DFT results

γ-lithium metaborate, O monovacancy
functional: r²SCAN with HSE06 band edges
remark: further charges may be stable
emission width at 300 K (electron capture at charge +2): 1.03 eV

BaSnS3 (space group Pnma), Ba on Sn's site
functional: r²SCAN+rVV10 with HSE06 band edges
remark: further charges may be stable
unpaired electrons (charge 0): 0.00
unpaired electrons (charge -1): 1
unpaired electrons (charge -2): 0.00